Formula; Method; Remark; Result
monolayer WTe2 stacked on monolayer phosphorene; r2SCAN+rVV10 with HSE06 band edges; this method failed a lab check: barrier for holes; valence band step from WTe2 to phosphorene -0.573 eV
R-3m RbErO2(0001) on Fm-3m HfO2(111); r2SCAN+rVV10; -; "work per unit area to separate the interface into two free surfaces 0.244 J m-2; closest atomic contact across the interface 3.35 Å; interfacial dipole -1.17 eV"
β-TeO3(01-12)/tetragonal TlAlF4(001) stack; r2SCAN+rVV10; -; "work per unit area to separate the interface into two free surfaces 0.713 J m-2; closest atomic contact across the interface 2.30 Å; interfacial dipole 3.24 eV"
hexagonal MoN(10-10) on a cubic KZnF3(100) substrate; r2SCAN+rVV10 with HSE06 band edges; this method failed a lab check: a barrier's change between two metals on one substrate; "n-SBH 1.55 eV; p-SBH 4.82 eV"
HfO2–Ir3Ga interface; r2SCAN with HSE06 band edges; "a learned potential made the glass; doubtful"; p-SBH 3.32 eV
hexagonal C(0001)/tetragonal TlInTe2(100) stack; r2SCAN+rVV10; -; "closest atomic contact across the interface 3.68 Å; interfacial dipole -0.380 eV"
bcc Na(111)/cubic YB6(111) stack; r2SCAN+rVV10; -; "work per unit area to separate the interface into two free surfaces 0.993 J m-2; closest atomic contact across the interface 2.67 Å; Φ(Na) − Φ(YB6) -1.60 eV"
rhombohedral B6P(10-11)/cubic InP(110) interface; r2SCAN+rVV10 with HSE06 band edges; -; "valence band step from InP to B6P -0.401 eV; conduction band step from InP to B6P 1.42 eV"
orthorhombic KO(110)/cubic GaAs(110) interface; r2SCAN+rVV10 with HSE06 band edges; -; "valence band step from GaAs to KO -0.430 eV; conduction band step from GaAs to KO 2.50 eV"
Im-3m V(110) on F-43m InP(110); r2SCAN+rVV10; this method failed a lab check: work of separation; work per unit area to separate the interface into two free surfaces 3.23 J m-2
hexagonal CaAgP(10-10)/trigonal Li2CeP2(0001) interface; r2SCAN+rVV10 with HSE06 band edges; -; "valence band step from Li2CeP2 to CaAgP 1.26 eV; conduction band step from Li2CeP2 to CaAgP -0.0342 eV"
P63/mmc La(0001) on F-43m BP(110), fit 3; r2SCAN+rVV10; this method failed a lab check: work of separation; work per unit area to separate the interface into two free surfaces 2.60 J m-2
hexagonal GaN(11-20)/tetragonal WO3(001) interface; r2SCAN+rVV10 with HSE06 band edges; -; "valence band step from WO3 to GaN 1.67 eV; conduction band step from WO3 to GaN 3.20 eV"
D88 Zr5Si3; r²SCAN; -; K_0 133 GPa
fcc Co(111)/cubic CoSi2(111) stack; r2SCAN+rVV10; -; "work per unit area to separate the interface into two free surfaces 3.87 J m-2; closest atomic contact across the interface 2.22 Å; Φ(Co) − Φ(CoSi2) 0.0118 eV"
monolayer Bi2Te2S stacked on monolayer TiNBr; r2SCAN+rVV10 with HSE06 band edges; "unreliable, as it has next to no gap; this method failed a lab check: barrier for holes"; valence band step from Bi2Te2S to TiNBr -1.21 eV
hexagonal MoTe2(0001)/cubic InSb(110) stack, lattice match 3; r2SCAN+rVV10; -; "work per unit area to separate the interface into two free surfaces 0.220 J m-2; closest atomic contact across the interface 3.52 Å; interfacial dipole 0.00757 eV"
antifluorite Na2O(111)/tetragonal SnO2(100) stack; r2SCAN+rVV10; -; "work per unit area to separate the interface into two free surfaces 0.686 J m-2; closest atomic contact across the interface 2.26 Å; interfacial dipole -2.99 eV"
orthorhombic Bi2TeO6(010)/cubic MgS(100) interface; r2SCAN+rVV10 with HSE06 band edges; -; "valence band step from MgS to Bi2TeO6 -0.921 eV; conduction band step from MgS to Bi2TeO6 -1.79 eV"
trigonal PtSe2(0001) on a monoclinic Ta2O5(110) substrate, lattice match 2; r2SCAN+rVV10 with HSE06 band edges; this method failed a lab check: a barrier's change between two metals on one substrate; "n-SBH 2.77 eV; p-SBH 1.92 eV"
Al0.625Ga0.375Sb/Al0.5Ga0.5Sb on AlSb(001); HSE06 + spin-orbit coupling; -; "conduction band step from Al0.625Ga0.375Sb to Al0.5Ga0.5Sb -0.0647 eV; valence band step from Al0.5Ga0.5Sb to Al0.625Ga0.375Sb -0.0641 eV; calculated band gap of Al0.625Ga0.375Sb 1.29 eV; calculated band gap of Al0.5Ga0.5Sb 1.16 eV"
hexagonal InGaO3(0001)/orthorhombic ScAlN2(100) [wurtzite (11-20)] interface; r2SCAN+rVV10 with HSE06 band edges; -; "valence band step from ScAlN2 to InGaO3 -1.55 eV; conduction band step from ScAlN2 to InGaO3 -2.47 eV"
F-43m SiGe(110) on Fm-3m Ar(100); r2SCAN+rVV10 with HSE06 band edges; -; "valence band step from Ar to SiGe 5.97 eV; conduction band step from Ar to SiGe -3.43 eV"
BiClTe on MgAl2Se4; r2SCAN+rVV10 with HSE06 band edges; this method failed a lab check: barrier for holes; valence band step from BiClTe to MgAl2Se4 0.569 eV